First-principles data

Q: What does r2SCAN meta-GGA give for PdAl6 (space group Cmcm, no. 63)?
A: The principal component of the electric field gradient at the palladium site is -2.58 ×10²¹ V/m², the ηQ(Pd) is 0.24, the abs(CQ) for Pd is 41.2 MHz and the highest Pd NQR frequency is 12.2 MHz.

Task: estimate the r2SCAN+rVV10 result for C15H10ClNOS2 (space group P-1, no. 2).
Answer: principal component of the electric field gradient at the oxygen site -15.0 ×10²¹ V/m², ηQ(O) 0.06, abs(CQ) for O 9.26 MHz, highest O NQR frequency 2.78 MHz, principal component of the electric field gradient at the nitrogen site -8.23 ×10²¹ V/m² and ηQ(N) 0.19

Q: What does r2SCAN meta-GGA give for Ti4Nb3Sn (space group P4/mmm)?
A: The principal component of the electric field gradient at the titanium site is -1.31 ×10²¹ V/m², the ηQ(Ti) is 0.83, the abs(CQ) for Ti is 7.80 MHz, the highest Ti NQR frequency is 1.55 MHz, the principal component of the electric field gradient at the tin site is 0.88 ×10²¹ V/m² and the ηQ(Sn) is 0.00.

Q: What does r2SCAN+U give for CrTi3Sn2(PO4)6 (space group R3)?
A: The principal component of the electric field gradient at the chromium site is 0.064 ×10²¹ V/m², the ηQ(Cr) is 0.00, the abs(CQ) for Cr is 0.232 MHz and the highest Cr NQR frequency is 0.116 MHz.

Q: What does r2SCAN meta-GGA give for Hf8Bi (space group I4/mmm)?
A: The principal component of the electric field gradient at the bismuth site is -12.8 ×10²¹ V/m², the ηQ(Bi) is 0.00, the abs(CQ) for Bi is 131 MHz and the highest Bi NQR frequency is 21.9 MHz.

Q: What does r2SCAN meta-GGA give for Zr8Rh (space group I4/mmm, no. 139)?
A: The principal component of the electric field gradient at the rhodium site is 1.37 ×10²¹ V/m² and the ηQ(Rh) is 0.00.

Q: What does r2SCAN meta-GGA give for Sc4PTe2Se (space group P2/m, no. 10)?
A: The principal component of the electric field gradient at the phosphorus site is -0.30 ×10²¹ V/m², the ηQ(P) is 0.29, the principal component of the electric field gradient at the selenium site is -2.21 ×10²¹ V/m² and the ηQ(Se) is 0.10.

Q: What does r2SCAN meta-GGA give for TiNiAs (space group P-62m, no. 189)?
A: The principal component of the electric field gradient at the titanium site is -1.05 ×10²¹ V/m², the ηQ(Ti) is 0.59, the abs(CQ) for Ti is 6.25 MHz, the highest Ti NQR frequency is 1.29 MHz, the principal component of the electric field gradient at the nickel site is -0.45 ×10²¹ V/m² and the ηQ(Ni) is 0.80.

Q: What does r2SCAN+U give for Li5CrCl8 (space group Cmmm, no. 65)?
A: The principal component of the electric field gradient at the chromium site is 0.71 ×10²¹ V/m², the ηQ(Cr) is 0.10, the abs(CQ) for Cr is 2.58 MHz and the highest Cr NQR frequency is 1.29 MHz.

Q: What does r2SCAN meta-GGA give for LaPtP (space group P-6m2)?
A: The principal component of the electric field gradient at the lanthanum site is -4.06 ×10²¹ V/m², the ηQ(La) is 0.00, the abs(CQ) for La is 20.2 MHz, the highest La NQR frequency is 4.33 MHz, the principal component of the electric field gradient at the phosphorus site is -5.58 ×10²¹ V/m² and the ηQ(P) is 0.00.

Q: What does r2SCAN meta-GGA give for LiSrYS3 (space group C2/m)?
A: The principal component of the electric field gradient at the lithium site is -0.127 ×10²¹ V/m², the ηQ(Li) is 0.22, the abs(CQ) for Li is 0.123 MHz, the highest Li NQR frequency is 0.062 MHz, the principal component of the electric field gradient at the strontium site is 3.28 ×10²¹ V/m² and the ηQ(Sr) is 0.03.

Q: What does r2SCAN meta-GGA give for NbRh5Ge (space group P4/mmm, no. 123)?
A: The principal component of the electric field gradient at the niobium site is -2.18 ×10²¹ V/m², the ηQ(Nb) is 0.00, the abs(CQ) for Nb is 16.8 MHz, the highest Nb NQR frequency is 2.81 MHz, the principal component of the electric field gradient at the germanium site is 2.40 ×10²¹ V/m² and the ηQ(Ge) is 0.00.

Task: estimate the r2SCAN meta-GGA result for Ca3La2Pd2 (space group C2/m, no. 12).
Answer: principal component of the electric field gradient at the lanthanum site 3.45 ×10²¹ V/m², ηQ(La) 0.50, abs(CQ) for La 17.2 MHz, highest La NQR frequency 3.59 MHz, principal component of the electric field gradient at the palladium site -11.4 ×10²¹ V/m² and ηQ(Pd) 0.47

Q: What does r2SCAN+rVV10 give for BaIn2Br6 (space group R3, no. 146)?
A: The principal component of the electric field gradient at the barium site is 4.45 ×10²¹ V/m², the ηQ(Ba) is 0.00, the abs(CQ) for Ba is 25.4 MHz and the highest Ba NQR frequency is 12.7 MHz.

Task: estimate the r2SCAN+U+rVV10 result for CsCr(NH3)6(ClO4)2Cl2 (space group R-3, no. 148).
Answer: principal component of the electric field gradient at the cesium site 3.22 ×10²¹ V/m², ηQ(Cs) 0.00, abs(CQ) for Cs 0.267 MHz, highest Cs NQR frequency 0.057 MHz, principal component of the electric field gradient at the chromium site 0.015 ×10²¹ V/m² and ηQ(Cr) 0.00

Task: estimate the r2SCAN meta-GGA result for BaFe4B4 (space group P42/n, no. 86).
Answer: principal component of the electric field gradient at the boron site 1.18 ×10²¹ V/m², ηQ(B) 0.55, abs(CQ) for B 1.16 MHz and highest B NQR frequency 0.610 MHz

Q: What does r2SCAN meta-GGA give for Zr3Ti2Co3 (space group Cmcm, no. 63)?
A: The principal component of the electric field gradient at the titanium site is -1.17 ×10²¹ V/m², the ηQ(Ti) is 0.33, the abs(CQ) for Ti is 6.99 MHz and the highest Ti NQR frequency is 1.48 MHz.

Q: What does r2SCAN+rVV10 give for C5H9NO2PbS (space group P21)?
A: The principal component of the electric field gradient at the nitrogen site is -5.96 ×10²¹ V/m², the ηQ(N) is 0.50, the abs(CQ) for N is 2.95 MHz, the highest N NQR frequency is 2.58 MHz, the principal component of the electric field gradient at the lead site is -29.6 ×10²¹ V/m² and the ηQ(Pb) is 0.09.

Task: estimate the r2SCAN meta-GGA result for Ca2BiHfO6 (space group R3, no. 146).
Answer: principal component of the electric field gradient at the bismuth site 6.09 ×10²¹ V/m², ηQ(Bi) 0.00, abs(CQ) for Bi 62.1 MHz, highest Bi NQR frequency 10.4 MHz, principal component of the electric field gradient at the hafnium site 4.93 ×10²¹ V/m² and ηQ(Hf) 0.11

Q: What does r2SCAN meta-GGA give for Ca2Ag4In5 (space group Immm, no. 71)?
A: The principal component of the electric field gradient at the calcium site is 1.98 ×10²¹ V/m², the ηQ(Ca) is 0.07, the abs(CQ) for Ca is 1.95 MHz, the highest Ca NQR frequency is 0.418 MHz, the principal component of the electric field gradient at the silver site is -4.48 ×10²¹ V/m² and the ηQ(Ag) is 0.49.

Q: What does r2SCAN+rVV10 give for Na2Ag3Cl8 (space group C2/m, no. 12)?
A: The principal component of the electric field gradient at the sodium site is -0.42 ×10²¹ V/m², the ηQ(Na) is 0.08, the abs(CQ) for Na is 1.05 MHz and the highest Na NQR frequency is 0.526 MHz.

Q: What does r2SCAN meta-GGA give for MgRh2Sb (space group P4/mmm, no. 123)?
A: The principal component of the electric field gradient at the magnesium site is -1.69 ×10²¹ V/m², the ηQ(Mg) is 0.00, the abs(CQ) for Mg is 8.13 MHz, the highest Mg NQR frequency is 2.44 MHz, the principal component of the electric field gradient at the rhodium site is -6.25 ×10²¹ V/m² and the ηQ(Rh) is 0.30.

Q: What does r2SCAN+rVV10 give for C14H11NO2 (space group P-1, no. 2)?
A: The principal component of the electric field gradient at the nitrogen site is -4.20 ×10²¹ V/m², the ηQ(N) is 0.87, the abs(CQ) for N is 2.07 MHz and the highest N NQR frequency is 2.01 MHz.

Q: What does r2SCAN meta-GGA give for Pd7GaGe2 (space group I4/mmm, no. 139)?
A: The principal component of the electric field gradient at the gallium site is -1.09 ×10²¹ V/m², the ηQ(Ga) is 0.00, the abs(CQ) for Ga is 4.50 MHz, the highest Ga NQR frequency is 2.25 MHz, the principal component of the electric field gradient at the germanium site is -0.90 ×10²¹ V/m² and the ηQ(Ge) is 0.00.